Calculated properties

| Compound | System | Theory | Remark | Result |
|---|---|---|---|---|
| reaction Mo((CH3)3CN)2Cl2* + Al(CH3)3* → Mo((CH3)3CN)2Cl* + Al(CH3)3Cl* on Mo(110) | - | harmonic transition-state theory on RPBE//rev-vdW-DF2 | a pose with a barely broken bond is lower; only an estimate, as no saddle converged | log10 of the backward rate constant in s⁻¹ (300 °C, per site at unit coverages) 3.0 |
| breakup of surface-bound SiBr2I2 into surface-bound SiBrI2 and Br fragments on (021)-oriented, Si-terminated C49 TiSi2 (crystal axes chosen so that a < c < b) | - | harmonic transition-state theory on rev-vdW-DF2 | this method missed its lab check on barriers; the surface itself rearranges; an adsorbate has partly split; the path may rise further; only an estimate, as no saddle converged | log10 of the backward rate constant in s⁻¹ (300 °C, per site at unit coverages) -2.4 |
| transfer of an hfac ligand from adsorbed AlH(hfac) to the Ir(111) surface to leave adsorbed AlH | hfac: hexafluoroacetylacetonate | harmonic transition-state theory on r²SCAN+rVV10//rev-vdW-DF2 | the same calculation in rev-vdW-DF2 missed its lab check on barriers | log10 of the backward rate constant in s⁻¹ (300 °C, per site at unit coverages) 10.1 |
| reaction Al(N(CH3)2)(acac)* → Al(acac)* + N(CH3)2* on Al-terminated θ-CuAl2(001) | acac: acetylacetonate | harmonic transition-state theory on optB88-vdW//rev-vdW-DF2 | the same calculation in rev-vdW-DF2 missed its lab check on barriers; the surface itself rearranges | log10 of the backward rate constant in s⁻¹ (300 °C, per site at unit coverages) 8.1 |
| *SiF3CH3 → *CH3 + *SiF3 on the Si-terminated (110) facet of Mo3Si | - | harmonic transition-state theory on RPBE//rev-vdW-DF2 | DFT didn't follow the whole path | log10 of the backward rate constant in s⁻¹ (300 °C, per site at unit coverages) -2.7; log10 of the reaction probability per collision from the gas (300 °C) -19.0 |
| the reaction cyclo[CH(SiI3)CHCHCHCH]* → (Cp)* + SiI3* on Si-terminated NbSi2(10-12) | - | harmonic transition-state theory on RPBE//rev-vdW-DF2 | - | log10 of the backward rate constant in s⁻¹ (300 °C, per site at unit coverages) -0.3; log10 of the reaction probability per collision from the gas (300 °C) -14.7 |
| CH2OH* → CHOH* + H* on the Si-terminated tetragonal MoSi2(112) surface | - | harmonic transition-state theory on rev-vdW-DF2 | this method missed its lab check on barriers; the surface itself rearranges; the barrier may be too low, as DFT didn't follow the whole path | log10 of the backward rate constant in s⁻¹ (300 °C, per site at unit coverages) 2.8 |
| Al(C2H5)(CH3)* → Al(CH3)* + C2H5* on Al-terminated γ-TiAl(110) | - | harmonic transition-state theory on RPBE//rev-vdW-DF2 | no saddle, as the path falls straight to the products; a reactant or product has no intact minimum | log10 of the backward rate constant in s⁻¹ (300 °C, per site at unit coverages) 9.5 |